First-principles data

Q: What does BEEF-vdW give for trigonal In2Se (P-3m1, #164)?
A: The theoretical band gap is 0.00 eV.

Q: What does HSE06 give for ZrHfSe2Te2 (P2/m) (+3% uniaxial strain along [100], other dimensions held)?
A: The theoretical band gap is 0.00 eV.

Task: estimate the HSE06 result for monoclinic Zr2FeSi2 (C2/m, #12) (-1% uniaxial deformation along [001]).
Answer: theoretical band gap 0.00 eV

Task: estimate the HSE06 result for trigonal Li3AcAs2 (P-3m1, #164).
Answer: theoretical band gap 1.10 eV